At the EAM (force field) level, AgCu8 (I4/mmm) shows a ΔE relative to P-31m of -14.06 meV atom⁻¹.